Simulation summary

formula & symmetry & system & functional & remark & result \\
\hline
tetragonal Pd$_3$Ni & P4/mmm & - & DFT (r2SCAN) & - & DOS within ~0.4 eV of E$_F$ 0.988 states/eV per atom; spin polarization P close to the Fermi level -50.42 %; maximum local spin moment 1.097 Bohr magnetons \\
MoSi2-type Ti$_2$Pd & I4/mmm & Fe substitutional on Pd (FePd), substitution level 1/9 & OFR2 & doubtful: it includes the strain energy of another functional's geometry & substitution energy E$_{sub}$ 1.02 eV \\
monoclinic BaSrSiO$_4$ & P2$_1$/m & neutral Sr self-interstitial (Sr$_{\mathrm{i}}$), calculated in a cell of 56 atoms & hybrid DFT (HSE06) & - & maximum host-atom displacement Δr$_{max}$ 0.763 Å \\
orthorhombic Y$_3$TaO$_7$ & Cmcm & Mo substitutional on Ta (MoTa), substitution level 1/4 & DFT (r2SCAN) & - & computed largest energy gap near the Fermi level 1.715 eV; computed occupied-unoccupied gap 0.743 eV \\
hexagonal Zr$_3$CN$_2$ & P$\bar{6}$m2 & - & r²SCAN+SOC & - & DOS within ~0.4 eV of E$_F$ 0.248 states/eV per atom \\
orthorhombic ordered Sc$_{0.5}$In$_{0.375}$Al$_{0.125}$N & Pmm2 & P substitutional on N (PN) (site 3 of 6), substitution level 1/16 & hybrid DFT (HSE06) & doubtful: it includes the strain energy of another functional's geometry & substitution energy E$_{sub}$ 3.13 eV \\
monoclinic CuInSiSe$_4$ & C2 & - & hybrid DFT (HSE06) & - & computed electronic band gap 2.21 eV \\
monoclinic LaGa$_3$Al$_4$O$_{12}$ & Cm & - & DFT (PBEsol) & - & ΔH$_f$ -2.57 eV atom⁻¹ \\
orthorhombic CrIr(100) slab & Pmma & film thickness 12.5 Å & DFT (r2SCAN) & - & DOS within ~0.2 eV of E$_F$ 0.827 states/eV per atom \\
triclinic NbGa$_5$Se$_9$ & P1 & distant dopant pair & r²SCAN+D3(BJ) & doubtful: it includes the strain energy of another functional's geometry & energy change ΔE on forming the pair from isolated defects -0.037 eV \\
monoclinic ZrTi$_2$Se$_6$ & C2/m & - & r²SCAN+D3(BJ)-ATM & - & computed electronic band gap 0.00 eV \\
orthorhombic ordered Zn$_{0.375}$Cd$_{0.625}$Se$_{0.125}$Te$_{0.875}$ & Pmm2 & - & TASK & doubtful & extinction coefficient κ (λ = 589 nm) 0.030; index of refraction n for 193 nm light 1.875; extinction coefficient κ (λ = 193 nm) 1.880 \\
Ti8AlGa5 & C2/m & - & hybrid DFT (HSE06) & - & mean atomic volume 15.6 Å³ per atom \\
tetragonal Sr$_4$PbO$_5$ & I4 & neutral vacant Pb site (VPb), calculated in a cell of 40 atoms & DFT (LDA) & - & computed occupied-unoccupied gap 1.160 eV \\
hexagonal Ti$_4$SbN$_2$S & P$\bar{6}$m2 & - & DFT (PBEsol) & - & DOS within ~0.4 eV of E$_F$ 0.508 states/eV per atom \\
orthorhombic AgAuSn$_8$ & C222 & - & DFT (PBEsol) & - & mean atomic volume 24.9 Å³ per atom \\
tetragonal CsAgBr$_2$Cl & I4/mmm & - & TM & - & computed largest energy gap near the Fermi level 2.382 eV; computed occupied-unoccupied gap 0.000 eV \\
orthorhombic ZnVO$_3$(010) slab & Cmcm & film thickness 20.3 Å & HSEsol & - & magnetization M 0.20 Bohr magnetons per atom \\
tetragonal Pt$_8$Al(100) slab & I4/mmm & film thickness 16.5 Å & DFT (r2SCAN) & - & average nearest-neighbour interatomic distance 2.692 Å; slab thickness between the outermost nuclei 15.06 Å; minimum distance between any two atoms 2.644 Å \\
Pd5Zn2Al & I4/mmm & (100) surface, 8.0 Å film & hybrid DFT (HSE06) & doubtful & electron work function 4.55 eV \\
tetragonal NiCuAl(110) slab & I4mm & film thickness 4.1 Å & DFT (LDA) & doubtful: it includes the strain energy of another functional's geometry & surface energy γ 2.03 J/m^2 \\
monoclinic ordered In$_{0.2}$Al$_{0.8}$As$_{0.6}$Sb$_{0.4}$(100) slab & C2 & film thickness 9.4 Å & hybrid DFT (HSE06) & - & computed electronic band gap 1.27 eV \\
trigonal Ta$_6$CoSn$_2$ & P31m & Bi substitutional on Sn (BiSn), substitution level 1/6 & r²SCAN+SOC & doubtful: it includes the strain energy of another functional's geometry & substitution energy E$_{sub}$ 1.38 eV \\
monoclinic H$_6$AlO$_4$I & C2/c & Sn substitutional on Al (SnAl), substitution level 1/4 & DD-PBE0 & - & computed occupied-unoccupied gap 3.247 eV; net spin magnetic moment per cell 1 Bohr magnetons; maximum local spin moment 0.258 Bohr magnetons \\
cubic Mo$_6$CoRh & Pm$\bar{3}$ & - & AM05+SOC & doubtful: it includes the strain energy of another functional's geometry & enthalpy of mixing ΔH$_{mix}$ from the Pm$\bar{3}$n end members Mo$_3$Rh and Mo$_3$Co 6.026 meV per atom \\
SrMnRhGe$_2$ & - & (100) film, with a thickness of about 8 Å & hybrid DFT (HSE06) & - & electron work function 3.61 eV \\
AgInSn3 & C2/m & (110) surface, 12.7 Å film & DFT (LDA) & doubtful: it includes the strain energy of another functional's geometry & surface energy γ 0.57 J/m^2 \\
MgAu14Al & P4/mmm & neutral Au vacancy (site 5 of 5), 32-atom cell & DFT (r2SCAN) & - & DOS within ~0.4 eV of E$_F$ 0.304 states/eV per atom \\
Be2Si2PSbAs2 & P1 & - & B1WC & - & computed electronic band gap 1.01 eV \\
tetragonal ordered NpOI$_{0.25}$Br$_{0.75}$ & I4mm & - & rev-vdW-DF2 & - & magnetization M 1.33 Bohr magnetons per atom \\
LaNi$_2$SnP & - & (100) film, thickness: approx. 11 Å, indexing: ordered cell, substitution: Ce for outermost La & DFT (PBEsol) & - & DOS within ~0.2 eV of E$_F$ 1.250 states/eV per atom; spin polarization P close to the Fermi level 43.22 %; maximum local spin moment 0.560 Bohr magnetons \\
SrLaPt2P2 & P63/mmc & neutral Pt interstitial, 48-atom cell & r²SCAN+D3(BJ)-ATM & - & DOS within ~0.4 eV of E$_F$ 0.294 states/eV per atom \\